[r2SCAN] tetragonal ScTiAg4Al2 (P4/mmm): states at the Fermi level per eV per atom of its element (Sc 3d) = 0.52, states at the Fermi level per eV per atom of its element (Ti 3d) = 0.96, states at the Fermi level per eV per atom of its element (Ag 4d) = 0.043, states at the Fermi level per eV per atom of its element (Al 3p) = 0.20